TlSbO₃ (No. 148) was studied in optB86b-vdW, where its magnetic moment equals 0.00 μB per atom.
MoTeO₅ (No. 5) was studied in r²SCAN+rVV10, where its magnetic moment equals 0.00 μB per atom.